Within ωB97M-V/SMD//B3LYP-D4 with no outer waters, [VF(OH)<sub>3</sub>(H<sub>2</sub>O)]- (solvent: water) (trigonal bipyramidal, triplet) is found to have a V IAO atomic charge of 1.42 e, a F ligand charge (IAO) of -0.75 e, a mean partial charge per coordinated hydroxide in the intrinsic atomic orbital basis of -0.60 e, an IAO fragment charge of coordinated H2O of 0.12 e, an IAO charge on the most positive H of 0.429 e and a spin population ρ<sub>s</sub>(V) of 1.98.